DFT results

[DFT-HSE06] wurtzite aluminum nitride in #186, Ta-for-Al substitution, charge 0, spin 1, about C3v symmetry, nucleus: Al with 4 N at 1.89 to 1.97 Å, 4.62 Å from the atom with the most spin (remark: the isotropic part lacks core polarization): isotropic hyperfine parameter a for ²⁷Al = -1.63 MHz, axial part b of the aluminum-27 hyperfine interaction (A∥ = A_iso + 2b) = -0.05 MHz